Simulation summary

Task: estimate the r²SCAN result for an O atom (bonded to 1 In, 2 Ga and 1 Zn at 1.88 to 2.19 Å) in amorphous In-Ga-Zn-O (In:Ga:Zn = 1:3:2) (quenched structure 3, no defects) (remark: such values missed their lab check; a learned potential made the glass).
Answer: quadrupole coupling C_Q of ¹⁷O -2.32 MHz and field-gradient asymmetry η 0.40